Computed values

PBE0-D3(BJ) run on gas-phase reaction TaMeF4 → TaMeF3 + F finished: bond-breaking enthalpy at 298 K = 576.8 kJ/mol, entropy of reaction, ΔS_rxn (T = 298 K, P = 1 bar) = 148 J/(mol K)
LAK ΔSCF on r²SCAN geometries run on amorphous In-Ga-Zn-O (In:Ga:Zn = 2:3:1), metal with a share of the trapped electrons at an O vacancy holding one H (charge -1; with two electrons trapped on metals) (remark: not checked against measurements; a learned potential made the glass; most sites may ionize in a larger cell; most sites are probably less stable than at charge +1) finished: dispersion (1 s.d.) of gallium 2p core-level shifts among the 5 such sites occupied by gallium = 0.23 eV
HSE06-D3(BJ)//r²SCAN+rVV10 run on amorphous Al₂O₃ with 7.2 OH/nm², reaction Mo(MeCp)(CO)2(NO) → Mo(MeCp)(CO)(NO)* + CO (Mo(MeCp)(CO)2(NO) = dicarbonyl(methylcyclopentadienyl)(nitrosyl)molybdenum) at a full inhibitor layer of bis(dimethylamino)dimethylsilane (bound by SiMe2(NMe2)2 + H* → SiC4H12N* + C2H7N; 1.8 per nm²), less one molecule per cell,, cell footprint 1.11 nm² (remark: not checked against measurements; one patch of a glass that a learned potential made; the slab has a lower form) finished: ΔE_rxn (separated reactants → adsorbed products) = -0.43 eV, reaction energy from the separated reactants to the separated products = -0.32 eV
ωB97M-V//PBE0-D3(BJ) run on gas-phase reaction Al(OtBu)3 + H2O → Al(OH)(OtBu)2 + tBuOH (remark: not checked against measurements) finished: ΔH_298K for the reaction = 4.8 kJ/mol, free energy change ΔG for the reaction at 298 K, 1 bar = -8 kJ/mol, free energy change ΔG for the reaction at 500 K, 1 bar = -19 kJ/mol, free energy change ΔG for the reaction at 700 K, 1 bar = -31 kJ/mol
optB88-vdW//rev-vdW-DF2 run on transfer of CH₃ from adsorbed Si(CH₃)₂(OC(CH₃)(CHC(CH₃)(O))) to the Mo(110) surface to leave adsorbed Si(CH₃)(OC(CH₃)(CHC(CH₃)(O))) (remark: not checked against measurements) finished: reaction energy relative to isolated adsorbed species, without coadsorbate interactions = -0.31 eV
DD-PBE0 run on O vacancy capturing one H in amorphous In-Ga-O (In:Ga = 1:2) (remark: a learned potential made the glass; not checked against measurements) finished: site-to-site standard deviation of the H incorporation energy into the vacancy from H₂ gas, per H, q = 0 (empty) and q = +1 (filled), EF at the CBM = 0.36 eV, site-to-site standard deviation of the H incorporation energy into the vacancy from H₂ gas, per H, q = +2 (empty) and q = +1 (filled), EF at the CBM = 0.62 eV
ωB97M-V/SMD//B3LYP-D4 with 12 explicit outer waters and a learned potential's vibrations run on aqueous conversion of [Cu(NCS)(H2O)3] (tetrahedral, singlet, ligand bound by 1 N) to [Cu(NCS)(H2O)2] (T-shaped, singlet, ligand bound by 1 N), balanced by liquid water; ligand, in any protonation state: thiocyanate (remark: not checked against measurements; unsure by about 10 kJ/mol) finished: standard ΔG at 25 °C = 7.0 kJ/mol
HSE06 on r²SCAN+rVV10 geometries run on (Zn, Si)-codoped AlN in the rocksalt structure (12.5% and 12.5% of cation sites, respectively), no applied stress, one SQS realization with cell contents Al₃₆Zn₆Si₆N₄₈ (remark: the same calculation in r2SCAN+rVV10 missed its lab check) finished: relative energy with respect to the wurtzite phase = 421.7 meV per formula unit
r2SCAN meta-GGA run on amorphous In-Zn mixed oxide with a molar In-to-Zn ratio of 1:5, O atom (bonded to 1 In and 4 Zn; 2.63 Å from the defect) at interstitial H (charge -1; as H on metal; nearest metals Zn at 1.6 Å, Zn at 1.7 Å, Zn at 2.7 Å, Zn at 2.8 Å and In at 2.8 Å) (remark: such values missed their lab check; a learned potential made the glass; usually not the lowest form at this charge) finished: C_Q(¹⁷O) = -1.82 MHz, EFG asymmetry parameter η = 0.43
HSE06 hybrid DFT run on Mn on W's site beside a vacancy of S in free-standing monolayer 2H-WS2 (remark: not checked against measurements) finished: binding energy of the complex for neutral defects (energy released on pairing) = 1.19 eV
ωB97X-D3(BJ) run on gaseous PtF5⁺, triplet, cation of: platinum pentafluoride finished: Hirshfeld charge on Pt = 1.24 e, least positive Hirshfeld partial charge among the fluorine atoms = -0.10 e, highest Hirshfeld charge on any F atom = 0.02 e, Pt Hirshfeld spin population = 0.92, lowest Hirshfeld atomic spin density among the F atoms = 0.07, maximum Hirshfeld spin population on a single F atom = 0.30
HSE06 hybrid DFT run on substitutional C at the Si site near the interface between SiO₂ and the polar faces of 4H-SiC, interface 2: SiO₂ on C-face 4H-SiC(0001̄), depth in SiC: 1.4 Å, nearest neighbors of site: 4 C (remark: one site in one model; one charge is only metastable; this method missed its lab check) finished: thermodynamic charge-state transition energy (+1/0) measured from the valence band top of 4H-SiC = -0.06 eV, (+1/0) level below EC of 4H-SiC = 3.20 eV, E(+1/0) − EV, with EV of amorphous SiO₂ = 2.30 eV, separation between the amorphous SiO₂ conduction-band edge and the +1/0 trap level, EC − Et = 5.17 eV, thermodynamic charge-state transition energy (0/-1) measured from the valence band top of 4H-SiC = 3.63 eV, (0/-1) level below EC of 4H-SiC = -0.50 eV
r2SCAN meta-GGA run on added fluorine atom in amorphous Mo₂C, individual cell, minimum-energy site, local environment: Mo at 2.22, 2.23, 2.23, 2.26 Å (remark: a most stable site has a host atom moved to another place, and a lower one may have been missed; a learned potential made the glass) finished: AIM charge of F = -0.82 e, estimated partial volume per F atom = 9.5 Å³, max. host atom displacement (C moves most) = 2.90 angstrom
r2SCAN meta-GGA run on 2H-aluminum nitride, C_N–v_N pair, most stable geometry for each charge state (remark: not checked against measurements) finished: (0/+) defect level above the top of the valence band = 0.98 eV, pressure coefficient of the (+1/0) transition level relative to the valence band maximum = -22 meV/GPa, pressure coefficient of the (+1/0) transition level relative to the conduction band, as depth below the CBM = 64 meV/GPa
r2SCAN meta-GGA run on amorphous In-Ga-Zn oxide (In:Ga:Zn = 4:2:3), O atom (bonded to 2 In, 1 Ga and 1 Zn; to 2 In and 1 Ga without the defect; 3.61 Å from the defect) at interstitial H (charge -1; as a hydroxyl; nearest metals In at 2.3 Å, In at 2.5 Å, Zn at 2.5 Å, In at 2.6 Å and In at 2.8 Å) (remark: such values missed their lab check; a learned potential made the glass; metals trap two of the electrons, and in HSE06 such forms are almost never as stable as charge +1) finished: C_Q(¹⁷O) = 2.54 MHz, EFG asymmetry parameter η = 0.82
harmonic transition-state theory on RPBE//rev-vdW-DF2 run on C₂H₂* → 2 CH* on B-precovered Rh(111) (23.8 B/nm²), 1.01 nm² of surface per periodic cell (remark: the layer has a lower arrangement that the search missed; the surface itself rearranges; counts from the reactant's rearranged layer; the top may be too high, as its layer is in a higher form than the reactant's) finished: log10 of the reactive sticking coefficient at 300 °C = 0.0
B3LYP-D4/C-PCM run on Si–O bond-breaking reaction in the etching of SiO₂ by aqueous HF₂⁻ with NH₄⁺, modeled by the Si(OH)₃-OSiH₃ cluster, 3 extra explicit H2O, [preassociated etchant] = 1 M, associative mechanism (remark: this method missed its lab check) finished: Gibbs free energy increase at 25 °C between the two points that define the ωB97M-V barrier = 54.3 kJ/mol
HSE06 + transition-state theory with a kT/h prefactor run on a-Al₂O₃/a-InGaZn₄O₇ interface with a nearby oxygen vacancy, 0.2 Å into the amorphous InGaZn4O7 from interface 2, total charge 0, reaction: the O vacancy + H2 → 2 H on its cations (remark: one path at one site in one model; an end point may not be fully relaxed; the path dips below its end; not checked against measurements) finished: log10 kr (s⁻¹, ZPE-corrected, T = 125 °C) = 4.6, log10 kr (s⁻¹, ZPE-corrected, T = 400 °C) = 8.2
RPBE on rescaled r²SCAN geometries run on intermetallic Mo₃Al in Pm3̄n, cubic, unsupported Ø 0.79 nm nanowire with [100] axial orientation, made, 16 atoms per unit cell, composition Al₄Mo₁₂ finished: largest atomic moment, m_max = 0.28 μB, minimum local magnetic moment (negative if antiparallel to the largest) = -0.04 μB, summed site magnetic moments Σm_i per 16-atom cell = 1.24 μB
r²SCAN + Boltzmann transport with a constant relaxation time run on intermetallic BaSn in Cmcm, orthorhombic, r2SCAN-optimized geometry with lattice parameters c < a < b (remark: this method missed its lab check on Hall coefficients for a constant mean free path; the mean Hall coefficient's sign depends on the scattering that is assumed; so anisotropic that a polycrystal's value can lie far from the mean) finished: initial slope dρ_H/dB of the ordinary Hall resistivity for B ∥ a at 295 K (negative if electron-like) = 16.9 ×10⁻¹⁰ m³/C, ordinary RH at 295 K (H ∥ b, low-field limit, negative if electron-like) = 85.9 ×10⁻¹⁰ m³/C, low-field ordinary Hall coefficient RH at 295 K for B ∥ c = 1.13 ×10⁻¹⁰ m³/C, ordinary ⟨RH⟩ (295 K, B → 0, orientation average) = 34.6 ×10⁻¹⁰ m³/C
HSE06 hybrid DFT run on an adatom of Ni on free-standing monolayer phosphorene (remark: such values missed their lab check) finished: (0/+) defect level above the top of the valence band = 0.31 eV, (0/+) defect level below the bottom of the conduction band = 1.29 eV, position of the +1/0 defect transition level relative to E_vac = -5.15 eV
scalar-relativistic PBE0 run on isolated neutral Sc–Ru atom pair, lowest-lying state found, measured from the free-atom dissociation limit (remark: not checked against measurements) finished: E_int at R = 0.6 Å = 906.8 eV, E_int at R = 0.7 Å = 524.6 eV, E_int at R = 0.8 Å = 298.0 eV, E_int at R = 0.9 Å = 172.1 eV, E_int at R = 1 Å = 101.0 eV, E_int at R = 1.1 Å = 59.15 eV
r²SCAN with HSE06 band edges run on tungsten trioxide in P2₁/c, monoclinic, Cl_O, occupying 4e with 2 W neighbours at an average 1.97 Å (remark: a further charge may be stable; this method missed its lab check) finished: q_max (stable charge states) = 1 e, q_min (lowest stable charge state) = 0.00 e
ωB97X-D3(BJ) run on transition state of the gas-phase reaction Hf(CH3O)3Cp + SiH(OSiH3)3 → Hf(Si(OSiH3)3)(CH3O)2Cp + CH3OH, singlet path; second reactant: a molecular model of a hydride; surface modeled: silica finished: breaking Hf–O bond length = 2.19 angstrom, MBO(Hf–O) for the breaking bond = 0.52, breaking H–Si bond length = 1.86 angstrom, MBO(H–Si) for the breaking bond = 0.41, distance between the Hf and Si atoms of the bond being made = 2.98 angstrom, forming-bond Hf-Si Mayer BO = 0.44